First-principles data

- monoclinic B₂Ni₂Sc in #15: r²SCAN ρλ product along the least favorable axis 18.6 ×10⁻¹⁶ Ω m²